First-principles data

crystal  case  method  remark  core-level Al 2p3/2 binding-energy shift (relative to the substrate's own line) [eV]
AlN(0001) slab with three F adatoms per four first-layer Al atoms  surface Al atom (bonded to 3 N and F; 1.8 Å below the adsorbate-free surface's top heavy atom) beside intact adsorbed TiCl4, θ = 1.00 nm⁻²  PBEsol ΔSCF on r2SCAN+rVV10 geometries  its lab check passed, but had no case like this; the slab has an unscreened polarization field; the slab's own field lowers the top's lines by roughly 0.55 eV against the substrate's; a bond of the surface opens  0.82
bare α-Al2O3 (0001) substrate  surface Al atom (bonded to 3 O, and to C of the adsorbate; 0.3 Å above the adsorbate-free surface's top heavy atom) beside the adsorbed product of the step CCTBA → CO* + C11H10Co2O5* (CCTBA dissociates at its Co-C bond), θ = 0.73 nm⁻²  PBEsol ΔSCF on r2SCAN+rVV10 geometries  its lab check passed, but had no case like this; the product may have lower forms  0.06